Simulation summary

## trigonal Ba2Sr4N3I3 (P-3m1)
DFT-HSE06 results
theoretical band gap: 1.94 eV

## tetragonal LaY3Ag4 (P4/mmm)
DFT-r2SCAN results
volume: 24.8 Å³ per atom